First-principles data

Compound & Space group & Functional & Remark & V/N [Å3/atom] \\
\hline
NbMoCu2Al4 & C222 & PBEsol & doubtful: it relaxed to a cell whose proportions differ from the given one's by over 8% & 14.4 \\
Ca2ZnSb2 & C2/m & SG4 & - & 26.2 \\